Simulation summary

the gas-phase dissociation ZrCl3(hfac)⁺ → ZrCl3 + hfac⁺ (rearranged) (hfac: hexafluoroacetylacetonato) was studied in ωB97M-V//ωB97X-D3(BJ) (remark: not checked against measurements), where its energy change on dissociation at 0 K equals 4.89 eV.
Within ωB97M-V//ωB97X-D3(BJ), the gas-phase dissociation SeMe(OtBu)⁺ → SeMe + OtBu⁺ (rearranged) (remark: not checked against measurements) is found to have an energy change on dissociation at 0 K of 0.39 eV.